Simulation summary

Formula, Space group, Case, Theory, Remark, Result, lab value
cubic Laves phase CaAl2, -, at 2 GPa, r²SCAN, -, theoretical bandgap energy 0.00 eV, -
La4O4SSe, P2/m, +3.6% biaxial strain in the (001) plane, RPBE, -, mh* (harmonic average over directions) 1.095 mₑ; strain-induced change in total energy 23.42 meV/atom; ⟨σ∥⟩ (tension positive) 4.751 GPa, -
TaTi2C2N, P-3m1, -, PET-OMAD-S (machine-learned potential), without LO-TO splitting, top zone-centre optical mode 698 cm-1, -
Cu2MgSiSe4, P-3m1, -, optB88-vdW, -, electronic density of states near the Fermi level (within about 0.2 eV) 0.472 states/eV per atom, -
Ge3SiO8, C2/m, -, GGA-PBE, -, mean distance d_avg of the 6 nearest atoms from the Ge site 1.911 Å, -
cuprite-type Ag2O, Pn-3m, -, LDA, doubtful, elastic stiffness constant C11 104.1 GPa; elastic stiffness constant C12 103.1 GPa, -
CdSb, P4/mmm, -, r²SCAN, -, D_calc 6.977 g/cm3; average nearest-neighbor distance ⟨dNN⟩ 2.935 Å; unit-cell edge length a 3.051 Å; mean distance d_avg of the 6 nearest atoms from the Cd site 3.012 Å, CdSb (Pbca): density = 6.92 g/cm³ (300 K)
HfSn2S3Se3, P3m1, on the lattice of TiSn2S3Se3, PBE+D3(BJ), -, average nearest-neighbor distance ⟨dNN⟩ 2.602 Å; mean distance d_avg of the 6 nearest atoms from the Hf site 2.602 Å, -